First-principles data

[ωB97X-D3(BJ)] gaseous SbCl2(OiPr)⁻, doublet, anion of: dichloro(isopropoxo)antimony: shortest centre–ligand Sb–Cl bond distance = 2.585 angstrom, max. central atom-ligand distance d(Sb-Cl) = 2.615 angstrom, d(Sb–O) = 1.962 angstrom, ∠Cl–Sb–Cl = 171 degrees, smallest angle subtended at antimony by its chlorine and oxygen neighbours = 88 degrees, maximum Cl–Sb–O valence angle = 89 degrees